DFT results

formula  symmetry  case  method  theoretical gap between filled and empty levels [eV]  net spin moment of the cell [μB]  largest spin moment on one atom [μB]
MgSc$_{2}$SnN$_{4}$  Pmm2  neutral vacancy on the Sc sublattice (V$_{\mathrm{Sc}}$) (site 2 of 2), supercell of 32 atoms  DFT-HSE06  0.389  3  0.687